wurtzite gallium(III) nitride (P63mc, #186), Mg_{Ga}–Zn_{Ga} complex, charge -1, spin 1/2, about C1 symmetry by r2SCAN on HSE06 geometries -> sum of Ga atomic spin populations -0.02 electrons, sum of Mg atomic spin populations 0.01 electrons, sum of N atomic spin populations 0.96 electrons, sum of Zn atomic spin populations 0.05 electrons
β-Ga2O3 (C2/m), Li on Ga's site next to S on O's site, charge +1, spin 1/2, on the Ga site with 4 O at a mean 1.84 Å and the O site with 3 Ga at a mean 1.91 Å, about C1 symmetry by HSE (remark: this charge is never the stable one) -> sum of Ga atomic spin populations 0.02 electrons, sum of Li atomic spin populations 0.00 electrons, sum of O atomic spin populations 0.32 electrons, sum of S atomic spin populations 0.66 electrons
c-indium sesquioxide, Ga_{In}–Mo_{In} complex, charge +1, spin 1, on the In site with 6 O at a mean 2.18 Å and the In site with 6 O at a mean 2.19 Å, about C1 symmetry by HSE -> sum of Ga atomic spin populations 0.01 electrons, sum of In atomic spin populations 0.05 electrons, sum of Mo atomic spin populations 1.63 electrons, sum of O atomic spin populations 0.31 electrons
indium gallium zinc oxide (InGaZnO4) (P2/m, #10), Rh_{Ga}, Ga and Zn ordered in rows, charge 0, spin 1, about Cs symmetry by PBEsol on HSE06 geometries -> sum of Ga atomic spin populations 0.02 electrons, sum of In atomic spin populations 0.00 electrons, sum of O atomic spin populations 0.59 electrons, sum of Rh atomic spin populations 1.33 electrons, sum of Zn atomic spin populations 0.05 electrons